Computed values

Formula, Symmetry, Functional, Remark, Formation energy [eV per atom]
V3Rh2Pt3, Pm, MACE-MPA-0 (machine-learned potential), -, -0.47
Zr2Sn, Pnma, DFT-LDA, doubtful: it includes the strain energy of another functional's geometry, -0.54
Ga₂Au₈Sc, P-1, HSE06 hybrid DFT, doubtful: it includes the strain energy of another functional's geometry, -0.31
Ti₅Si, R32, r2SCAN meta-GGA, -, -0.32
Y3Ag2PdSi2Ge, Amm2, DFT-LDA, doubtful: it includes the strain energy of another functional's geometry, -0.80
PbAt2, P63mc, HSE06 hybrid DFT, doubtful: it includes the strain energy of another functional's geometry, -0.95
Mo₅Nb₂Ti, I4/mmm, r2SCAN+SOC, doubtful: it includes the strain energy of another functional's geometry, -0.11
BiAu₃Ca₂, P6/mmm, HSE06 hybrid DFT, -, -0.64
MoW₂Ta₃, P2/m, r2SCAN meta-GGA, -, -0.06
Pb₂AlTi₅, I4/mcm, DFT-LDA, doubtful: it includes the strain energy of another functional's geometry, -0.26
Bi₂ZrHf₃P₂, P3m1, WC, doubtful: it includes the strain energy of another functional's geometry, -0.94
Zn₃SSeTe, Imm2, PET-OMat-S (machine-learned potential), -, -0.63
V2Ta3Nb2C7, R3m, rev-vdW-DF2, doubtful: it includes the strain energy of another functional's geometry, -0.64
In₃PtPd₂Ti₃, P-62m, MACE-MPA-0 (machine-learned potential), -, -0.44
CoPTe, P2₁/c, PET-OMat-S (machine-learned potential), -, -0.32
GaZn₂Y₃, P4/mmm, WC, doubtful: it includes the strain energy of another functional's geometry, -0.43